Computed values

Hf(0001) on top of Sc₃InN(111); r2SCAN+rVV10; work of separation: 4.31 J/m²; shortest distance across: 2.25 Å; contact potential: 0.135 eV
SiO₂(101) (P4₁2₁2) on top of cubic HfO₂(111), coincidence cell 2; r2SCAN+rVV10; work of separation: 2.36 J/m²; shortest distance across: 1.60 Å; interface dipole: 0.552 eV
Ga(010) coating on HfO₂(101) (tetragonal zirconia type); r2SCAN+rVV10; spacing: 1.71 Å
Fm-3m Ag(100) on Pnma SrZrO3(010); r2SCAN+rVV10 with HSE06 band edges (remark: this method failed a lab check: a barrier's change between two metals on one substrate); electron barrier: 1.82 eV; hole barrier: 3.48 eV
SrNi4Sn2 (space group I4/mcm); PBEsol; formation energy: -0.3 eV per atom
Pm-3m HfRu(110) on R3m MoS2(0001); r2SCAN+rVV10 with HSE06 band edges (remark: this method failed a lab check: a barrier's change between two metals on one substrate); electron barrier: 0.650 eV; hole barrier: 0.761 eV
Fm-3m Ar(110) on Fm-3m SrF2(110), fit 3; r2SCAN+rVV10 with HSE06 band edges; valence offset (film less substrate): -2.39 eV; conduction offset (film less substrate): -1.05 eV
RbYS₂(0001) covered by SrF₂(111); r2SCAN+rVV10 with HSE06 band edges; valence offset (film less substrate): -6.77 eV; conduction offset (film less substrate): -0.921 eV
HgCdTe₂(100) [zincblende (110)] on top of Ba₂HfS₄(001); r2SCAN+rVV10; work of separation: 0.293 J/m²; shortest distance across: 2.60 Å; interface dipole: 1.21 eV
Mg₂NF(001) with a Mo₂N(001) overlayer, coincidence cell 2; r2SCAN+rVV10 with HSE06 band edges (remark: this method failed a lab check: a barrier's change between two metals on one substrate); electron barrier: 1.24 eV; hole barrier: 2.44 eV
Ar(111) on top of MgF₂(100), coincidence cell 2; r2SCAN+rVV10; work of separation: 0.124 J/m²; shortest distance across: 3.33 Å; interface dipole: -0.135 eV
MoSe₂(0001) covered by WSe₂(0001); r2SCAN+rVV10 with HSE06 band edges; valence offset (film less substrate): 0.169 eV; conduction offset (film less substrate): 0.183 eV; vs lab value: the interface of WSe2 with MoSe2: valence band offset 0.3 eV (in size, atomically thin van der Waals heterostructure, submicrometer ARPES)